DFT results

Formula & Space group & Case & Theory & Remark & E$_{form}$ [eV/atom] \\
\hline
ordered Cd$_{0.5}$Hg$_{0.5}$S$_{0.25}$Se$_{0.75}$ & R3m & - & WC & doubtful: it includes the strain energy of another functional's geometry & -0.42 \\
Fe$_{6}$GaGe$_{2}$ & P-62m & - & DFT-HSE06 & doubtful & 0.03 \\
HfTiAs & P-62m & - & DFT-r2SCAN & - & -0.96 \\
ordered AlSe$_{0.5}$S$_{0.5}$ & P-3m1 & - & r2SCAN+D3(BJ) & - & -0.92 \\
MnPtSi$_{2}$ & P2$_{1}$ & spins ferromagnetic & vdW-DF-cx & doubtful: it includes the strain energy of another functional's geometry & -0.45 \\
MnOs$_{6}$Ga & P-6m2 & - & DFT-PBEsol & - & 0.17 \\
KNiRhCl$_{6}$ & P-31m & - & r2SCAN+rVV10 & - & -1.18 \\
Ba3MoN3 & Cmcm & - & MS-B86bl & doubtful: it includes the strain energy of another functional's geometry & -0.59 \\